Computed values

Cd2 I1 Sb1 (space group P-6m2) (pressure: 0.5 GPa) was studied in r2SCAN, where its density of states at the Fermi level equals 0.294 states/eV per atom and its mean Fermi velocity equals 5.512 10⁵ m/s.